Computed values

A Co atom occupying an In lattice site (CoIn) in w-InN was studied in r²SCAN, where its unpaired electrons (charge +2) equals 0.0, its unpaired electrons (charge +1) equals 5 and its local moment on the Co atom (charge +1, in its PAW sphere) equals 2.97 μB.

Within optB88-vdW on rev-vdW-DF2 geometries, an ordered monolayer of the thiol C11H24S (R-SH → RS* + ½ H2, R = undecyl) on unmodified TiN (100) surface (remark: not checked against measurements; a small difference, which magnifies errors) is found to have a reaction energy per added molecule (on going from 3.20 to 3.74 per nm², negative if favourable) of -2.4 eV and a reaction energy per added molecule (on going from 3.74 to 4.48 per nm², negative if favourable) of -2.9 eV.

Within HSE, the molecular N2 interstitial defect in amorphous GaZnO (Ga/Zn = 1/1) (void-adjacent site where it sits as molecular N2 in charge state 0, neither N bonded to a metal, EF at the CBM, relative to N2 gas) (remark: a learned potential made the glass; not checked against measurements; without dispersion; one site in one model) is found to have a formation energy (charge 0) of 1.46 eV.

Within LAK on r2SCAN geometries, the nearest metal to an H on metal at an O vacancy holding two H (charge 0) in amorphous In-Ga-Zn-O (In:Ga:Zn = 10:1:1) (remark: such values missed their lab check, which had only other elements; a learned potential made the glass) is found to have a size of the quadrupole coupling C_Q of ¹¹⁵In (mean over 7 sites where that is In) of 190 MHz, a size of the quadrupole coupling C_Q of ¹¹⁵In (lowest of 7 sites where that is In) of 76 MHz, a size of the quadrupole coupling C_Q of ¹¹⁵In (highest of 7 sites where that is In) of 312 MHz and a scatter (1σ) of the size of the quadrupole coupling C_Q of ¹¹⁵In (over 7 sites where that is In) of 87 MHz.

Within optB88-vdW//rev-vdW-DF2, the reaction HCO* → CO* + H* on Ni-terminated δ-Ni2Si(100) (axes b < a < c) (remark: not checked against measurements) is found to have a reaction energy (each species adsorbed separately) of -0.75 eV.

Within transition-state theory on ωB97M-V//r2SCAN+rVV10, the etch step (*Ge)(*Si)(*SiH)SiF + HF(g) → (*Ge)(*Si)SiF2 + *SiH2 (HF breaking the Si-Si dimer bond; Ge in place of one of the site's Si neighbours) on dimer-reconstructed Si(100)-(2×1) surface with each dimer atom capped by one H (1.18 nm² surface cell) (remark: r2SCAN+rVV10 missed its lab check on barriers) is found to have a log10 of the rate of crossing the barrier in s⁻¹ (from the gas at 1 Torr, per free site, 25 °C) of -17.3, a log10 of the rate of crossing the barrier in s⁻¹ (from the gas at 1 Torr, per free site, 250 °C) of -8.5, a log10 of the rate of crossing the barrier in s⁻¹ (from the gas at 1 Torr, per free site, 600 °C) of -3.7, a log10 of the rate constant of crossing the barrier in s⁻¹ (from the adsorbed state, 25 °C) of -13.4, a log10 of the rate constant of crossing the barrier in s⁻¹ (from the adsorbed state, 250 °C) of -2.3 and a log10 of the rate constant of crossing the barrier in s⁻¹ (from the adsorbed state, 600 °C) of 3.6.

Within r2SCAN on r2SCAN+rVV10 geometries, a surface Co atom (bonded to 9 Co, and to Cl and Mo of the adsorbate; 0.1 Å above the adsorbate-free surface's top heavy atom) beside reacted MoO2Cl2 (split into ClMoO2 (on Co) and Cl (on Co)) on bare Co(0001) surface (adsorbate coverage of 1.19 per nm²) (remark: other products may be lower) is found to have a Bader charge of Co (ground state) of 0.11 e, a Bader charge of Co (with the core hole, counting its charge) of 0.00 e, a local spin moment of Co (ground state) of 1.85 μB and a local spin moment of Co (with the core hole) of 0.51 μB.

the reaction CH2CHCHCH2O* → CH2CHCCH2O* + H* on Ru(10-15) was studied in harmonic transition-state theory on RPBE//rev-vdW-DF2, where its log10 of the forward rate constant in s⁻¹ (200 °C) equals 1.2, its log10 of the forward rate constant in s⁻¹ (300 °C) equals 3.2, its log10 of the forward rate constant in s⁻¹ (400 °C) equals 4.6 and its log10 of the backward rate constant in s⁻¹ (300 °C, per site at unit coverages) equals 7.3.

Within transition-state theory on rev-vdW-DF2//r2SCAN+rVV10, the reaction O-H* + InEt3 → O-InEt2* + C2H6 (first ligand exchange) on hydroxylated β-Ga2O3 substrate, (010) face, OH site density 5.8 nm^-2 (terminal) and 5.8 nm^-2 (bridging) (1.37 nm² surface cell) (remark: r2SCAN+rVV10 missed its lab check on barriers) is found to have a log10 of the rate constant of crossing the barrier in s⁻¹ (from the adsorbed state, 100 °C) of 6.4, a log10 of the rate constant of crossing the barrier in s⁻¹ (from the adsorbed state, 200 °C) of 7.6, a log10 of the rate constant of crossing the barrier in s⁻¹ (from the adsorbed state, 300 °C) of 8.4 and a log10 of the rate constant of crossing the barrier in s⁻¹ (from the adsorbed state, 400 °C) of 8.9.

the oxygen monovacancy in the near-interface region of HfO2/SiO2 on (001) Si0.75Ge0.25 under Si-matched in-plane strain (0.1 Å into the amorphous SiO2 from interface 1, the upper (001) face of Si0.75Ge0.25 against SiO2, at a site bonded to 2 Si) was studied in TASK (remark: one site in one model; the same calculation in HSE06 missed its lab check), where its effective correlation energy U (charge -1) equals -1.97 eV.

Within LAK on r2SCAN geometries, an In atom (bonded to 5 O at 2.06 to 2.19 Å) in amorphous InGaZnO4 of low density (4.75 g/cm³) (defect-free, quenched sample 4) (remark: such values missed their lab check, which had only other elements; a learned potential made the glass) is found to have a quadrupole coupling C_Q of ¹¹⁵In of 276 MHz.

Within ωB97M-V/SMD//B3LYP-D4, the aqueous cleavage of the B-O bond of BF2-OSi(OH)3 (a cluster model of borosilicate glass) by OH⁻ (3 further explicit waters, etchant at 1 mol/L, associative path) (remark: this method missed its lab check) is found to have an electronic energy of the reactant complex relative to the separated reactants of -99.3 kJ/mol, an electronic energy of the intermediate relative to the separated reactants (adduct) of -203.0 kJ/mol and an electronic energy of the product complex relative to the separated reactants of -196.4 kJ/mol.